## C6H4Ag2N2O5 (P21/c)
r2SCAN+rVV10 with HSE06 band edges results
n type limit below conduction band: 1.04 eV

## CsLiCN2 (P2/c)
r2SCAN with HSE06 band edges results
n type limit below conduction band: 1.09 eV

## Hg3CdS4 (Pmn21)
r2SCAN+rVV10 with HSE06 band edges results
n type limit below conduction band: -0.74 eV

## GeAsS (#52)
r2SCAN+rVV10 with HSE06 band edges results
n type limit below conduction band: 0.22 eV

## alpha-beryllium iodide (#72)
r2SCAN+rVV10 with HSE06 band edges results
n type limit below conduction band: 1.40 eV

## zinc beryllium selenide Zn3BeSe4 (#215)
r2SCAN with HSE06 band edges results
n type limit below conduction band: 0.42 eV

## KBOF2 (P21/c)
r2SCAN with HSE06 band edges results
remark: only lower bounds
n type limit below conduction band: 2.07 eV

## Sc4In2O9 (P-3c1)
r2SCAN with HSE06 band edges results
n type limit below conduction band: 1.04 eV